## ordered HfCuSn0.5Si0.5As0.5P0.5 (I212121)
PBEsol results
formation enthalpy: -0.53 eV per atom

## Sc5HfZn6 (Cmmm)
PBEsol results
formation enthalpy: -0.35 eV per atom